Simulation summary

1. TlZr3N2 in P63/mmc: the bands' velocities (r2SCAN, with PBEsol's spin-orbit correction) Drude plasma frequency from r2SCAN, SOC-corrected where applicable 2.83 eV
2. Sc2HgN in Cmcm: the bands' velocities (r2SCAN, with PBEsol's spin-orbit correction) Drude plasma frequency from r2SCAN, SOC-corrected where applicable 2.60 eV
3. L12 ScIr3: the bands' velocities (r2SCAN, with PBEsol's spin-orbit correction) Drude plasma frequency from r2SCAN, SOC-corrected where applicable 5.55 eV
4. Y3As2Te in I4/mmm: the bands' velocities (r2SCAN, with PBEsol's spin-orbit correction) Drude plasma frequency from r2SCAN, SOC-corrected where applicable 4.11 eV
5. ThSi2 (thorium disilicide) in P6/mmm: the bands' velocities (r2SCAN, with PBEsol's spin-orbit correction) Drude plasma frequency from r2SCAN, SOC-corrected where applicable 5.40 eV
6. In4As3Te in I-42m: the bands' velocities (r2SCAN, with PBEsol's spin-orbit correction) Drude plasma frequency from r2SCAN, SOC-corrected where applicable 3.51 eV
7. ZrGeSb in P4/nmm: the bands' velocities (r2SCAN, with PBEsol's spin-orbit correction) Drude plasma frequency from r2SCAN, SOC-corrected where applicable 4.33 eV
8. TaSe in R-3m: the bands' velocities (r2SCAN, with PBEsol's spin-orbit correction) Drude plasma frequency from r2SCAN, SOC-corrected where applicable 1.60 eV